Computed values

formula & symmetry & system & functional & result & measured \\
\hline
InPaO4 & C2/c & gap: HSE06, wavelength: 589, thickness: 500 & an independent-particle absorption spectrum (r2SCAN+rVV10, shifted to HSE06's gap) & reciprocal dispersive power 26.9 & - \\
MnUO4 (manganese uranate) & R-3m & - & r2SCAN+rVV10 & ΔE_f -2.88 eV atom⁻¹ & - \\
Ti5FeGe2 & Cmcm & - & PBEsol & ΔE_f -0.55 eV atom⁻¹ & - \\
CsInBr2 & Imma & - & r2SCAN & net spin moment 0.00 Bohr magnetons per atom & - \\
CsAu2TaTe4 & P2 & - & r2SCAN & crystal density 6.46 g/cm3; cohesion energy 3.60 eV atom⁻¹ & - \\
BaTiO3 & Cmc21 & compare: structure & PBE against the same structure & E_PBE − E_PBE(lower structure in the trial's report) 25 meV atom⁻¹ & - \\
RbPF6 (rubidium hexafluorophosphate) & Cmc2_1 & - & r2SCAN & ΔE_f -3.02 eV atom⁻¹ & - \\
Li2CoO2 & I-4m2 & - & r2SCAN+rVV10 & calculated band gap 1.40 eV & - \\
CaNiIr4 & P-6m2 & - & r2SCAN & ΔE_f -0.16 eV atom⁻¹ & - \\
LiCaN & Pnma & - & diffusion Monte Carlo on cohesion (with LDA's fixed nodes) & diffusion Monte Carlo cohesive energy 3.50 eV atom⁻¹ & - \\
NiZn2Ga2 & Fmmm & - & r2SCAN & atomic volume 16.5 Å^3/atom & - \\
La5Ru2Sn & I4/mcm & - & PBE & atomic volume 29.0 Å^3/atom & - \\
Y2Pt3Al & Immm & - & r2SCAN & atomic volume 19.5 Å^3/atom & - \\
CaCdF4 & I4_1/amd & - & r2SCAN & net spin moment 0.00 Bohr magnetons per atom & - \\
La2FeReN5 & P4/mcc & - & r2SCAN & shear modulus G 99 GPa; Young's modulus 259 GPa & - \\
Ba2Sb & I422 & - & r2SCAN & ΔE_f -1.02 eV atom⁻¹ & - \\
K4LiBO4 & I222 & - & PBE & crystal density 2.62 g/cm3; ΔE vs. competing phases 132 meV atom⁻¹; cohesion energy 4.02 eV atom⁻¹ & - \\
MnS2 (manganese disulfide) & R-3m & - & r2SCAN+rVV10 & ΔE vs. competing phases 21 meV atom⁻¹ & - \\
Rb2AgSb & Cmcm & - & r2SCAN & ΔE_f -0.49 eV atom⁻¹ & - \\
Ba2Cd & I4/mmm & - & PBE & crystal density 4.54 g/cm3; ΔE vs. competing phases -18 meV atom⁻¹; cohesion energy 1.75 eV atom⁻¹; density of states at the Fermi level 1.11 per eV per atom & - \\
CrWO4 & C2/m & - & PBE & crystal density 7.80 g/cm3; ΔE vs. competing phases 7 meV atom⁻¹; cohesion energy 6.21 eV atom⁻¹ & - \\
ferruccite (sodium tetrafluoroborate) & Cmcm & - & PBE & crystal density 2.37 g/cm3; cohesion energy 4.95 eV atom⁻¹ & density = 2.47 g/cm³ (orthorhombic, 293 K) \\
SrPb3Mn4O4(BO3)4 & Pm & - & r2SCAN+U & shear modulus G 43 GPa; Young's modulus 111 GPa & - \\
LaSc(BO3)2 & R-3c & - & r2SCAN & crystal density 4.24 g/cm3; cohesion energy 7.04 eV atom⁻¹ & - \\